Q: What does r2SCAN meta-GGA give for orthorhombic Re2Co2BeSi (Cmcm)?
A: The theoretical density is 13.25 g/cm^3, the formation energy ΔE_cp relative to the most competing phases is 17 meV/atom, the cohesive energy is 5.81 eV atom⁻¹ and the total DOS at the Fermi energy is 0.53 per eV per atom.

Task: estimate the DFT (PBE) result for cubic MgV7H8 (Fm-3m).
Answer: formation energy -0.10 eV atom⁻¹

Q: What does r2SCAN+U give for monoclinic Mn2F7 (C2) (remark: the magnetic order is undecided)?
A: The maximum on-site magnetic moment is 3.28 μB, the net magnetization is 0.11 T and the ferromagnetic stabilization energy relative to the lowest competing magnetic order is 0.0 meV per magnetic atom.

Task: estimate the r2SCAN meta-GGA result for tetragonal Ba4BiAsO (I4mm).
Answer: magnetization M 0.00 μ_B/atom

Q: What does r2SCAN meta-GGA give for cubic Ni2BO4 (Fd-3m)?
A: The maximum on-site magnetic moment is 1.34 μB, the net magnetization is 0.63 T, the magnitude of the spin polarization at the Fermi level is 100 % and the ferromagnetic stabilization energy relative to the lowest competing magnetic order is 10 meV per magnetic atom.

Q: What does r2SCAN+D4 give for monoclinic PNH3Br3 (C2/m)?
A: The magnetization M is 0.00 μ_B/atom.

Q: What does PBEsol+U+V (U and V by linear response) give for orthorhombic Li2FeF4 (Pbam)?
A: The fundamental gap from Hubbard-corrected PBEsol (PBEsol+U+V) is 4.33 eV.

Q: What does HSE06 hybrid DFT give for tetragonal Cs2NiO2 (I4/mmm)?
A: The computed band-gap energy is 4.21 eV.